DFT results

With r²SCAN, we obtain for diffusion of the pair of substitutional Cl and a vacancy on Rh sites along the Σ5 (310)[001] symmetric tilt grain boundary in CsCl-type RhAl (remark: not checked against measurements) a segregation energy from the same defect in bulk RhAl (negative if bound) of -2.19 eV.